PBEsol ΔSCF on r2SCAN+rVV10 geometries gives a surface Pt atom (bonded to 9 Pt, and to N of the adsorbate; 0.2 Å above the adsorbate-free surface's top heavy atom) beside reacted NF3 (split into FN (on Pt) and 2 × F (on Pt)) on clean Pt(111) (at a coverage of 0.94/nm²) (remark: its lab check passed, but had no case like this; other products may be lower) a BE(Pt 4f7/2) relative to the Fermi edge with single-line experimental calibration of 72.40 eV and a Pt 4f7/2 CLS relative to the substrate component of 1.33 eV.